Computed values

DFT-r2SCAN gives NiPd3Ge2 in Ibam a 3d-projected electron count per Ni site in the occupied bands of 8.9, a nickel 3d band centre (filled states only, Fermi level at zero) of -2.29 eV, a 4d-projected electron count per Pd site in the occupied bands of 9.3, a palladium 4d band centre (filled states only, Fermi level at zero) of -3.71 eV, a 4s-projected electron count per Ge site in the occupied bands of 1.5 and a germanium 4s band centre (filled states only, Fermi level at zero) of -9.71 eV.
DFT-r2SCAN predicts that CaLa4Fe in P2_1/m has an average volume per atom of 35.4 Å³ per atom.